{"formula": "Ir(111) surface, no adsorbates or surface termination groups", "case": "reaction TiCl3* → TiCl2* + Cl* (further dissociation; following TiCl4 → TiCl3* + Cl*; the grafted Ti is bonded to three Ir of the surface), 1.02 nm² slab cell", "xc": "r²SCAN+rVV10", "Bader charge of the reacting Ir atom at the transition state [e]": -0.32, "Bader charge of the reacting Ti atom at the transition state [e]": 1.74, "Bader charge of the reacting Cl atom at the transition state [e]": -0.46}